Simulation summary

Formula & Symmetry & Case & Theory & Remark & Result \\
\hline
cubic lanthanum aluminium oxide & Pm-3m, cubic & (111) in-plane biaxial strain of +2.4%, no out-of-plane cell relaxation & DFT-PBEsol & - & mean distance to the nearest neighbour 2.070 Å; shortest distance from O to its first shell of neighbours 1.916 Å; longest distance from O to its first shell of neighbours 1.916 Å \\
Ge4PbSi3 & Amm2, orthorhombic & - & DFT-PBE & doubtful & shear modulus (Hill average) 35.13 GPa; Young's modulus (Hill average) 86.77 GPa; Poisson's ratio (Hill average) 0.235; longitudinal speed of sound in a polycrystal 4.527 km/s; transverse speed of sound in a polycrystal 2.664 km/s; elastic Debye temperature 303.0 K \\